Compound & Space group & Theory & Bare plasma frequency ω$_{pl}$ [eV] & RMS Fermi velocity [×10⁵ m/s] & Interconnect figure of merit ρλ [×10⁻¹⁶ Ω m²] & ω$_{p}$,min [eV] & Largest principal plasma frequency [eV] & ρλ product along the best axis [×10⁻¹⁶ Ω m²] \\
\hline
intermetallic TiV$_{2}$Ga & Cmcm & DFT (r2SCAN) & 2.68 & 2.03 & 15.1 & 1.89 & 3.47 & 9.61 \\
BaAg3 & Pnma & DFT (r2SCAN) & 3.40 & 5.73 & 25.7 & 3.09 & 3.94 & 20.0 \\